First-principles data

Task: estimate the r2SCAN+rVV10 result for hexagonal SrZnSi in #194.
Answer: density 4.26 g/cm³, energy above competing phases -57 meV/atom, cohesive energy 3.34 eV/atom and states at Fermi level 0.17 per eV per atom
As measured, SrZnSi (P63/mmc) has a density of 4.13 g/cm³ (Ni2In type, direct density measurement).

Q: What does r²SCAN give for orthorhombic V2B3 in #63 (no spin)?
A: The density is 5.42 g/cm³, the cohesive energy is 6.43 eV/atom and the states at Fermi level is 0.39 per eV per atom.

Q: What does r2SCAN+rVV10 give for triclinic RbCrTi3O8 in #1?
A: The density is 3.76 g/cm³, the energy above competing phases is 38 meV/atom and the cohesive energy is 6.29 eV/atom.

Q: What does r²SCAN give for monoclinic lanthanum metaborate in #15?
A: The density is 4.20 g/cm³, the energy above competing phases is 2 meV/atom and the cohesive energy is 6.93 eV/atom.
When LaB3O6 (C2/c) is measured, the density is 4.2 g/cm³ (single crystal, X-ray density, X-ray diffraction).

Q: What does r2SCAN+U give for orthorhombic CdCrO3 in #62?
A: The density is 6.80 g/cm³ and the energy above competing phases is 107 meV/atom.

Q: What does r²SCAN give for Cr3VS6 in R3?
A: The density is 3.85 g/cm³, the energy above competing phases is 24 meV/atom and the cohesive energy is 4.35 eV/atom.

Task: estimate the r2SCAN+U result for Co3ReO6 in P-1.
Answer: density 6.92 g/cm³ and energy above competing phases 66 meV/atom

Q: What does r2SCAN+rVV10 give for CsSb(PO4)2 in P-3?
A: The density is 4.03 g/cm³, the energy above competing phases is -32 meV/atom and the cohesive energy is 5.02 eV/atom.